Computed values

Formula; Space group; Case; Functional; Volume [Å³/atom]
SnSiFe6Ge4; P6/mmm, no. 191; -; DFT-PBEsol; 14.2
CuBC4N4; P-43m; -; TM; 15.8
AgCu2AsSe3S; Cm, no. 8; -; DFT-PBEsol; 21.4
BaSrTl4Se4; P2/m, no. 10; -; r2SCAN+rVV10; 32.3
GeZrO3; P4mm, no. 99; -; PET-OMAD-S (machine-learned potential); 13.8
MgRuIn; Amm2, no. 38; ε_biax = -3.6% in the (001) plane; DFT-r2SCAN; 16.3
RuAl2; I4/mmm, no. 139; -; revTPSS; 13.7
CdHgZn2S4; Aem2, no. 39; -; DFT-r2SCAN; 22.4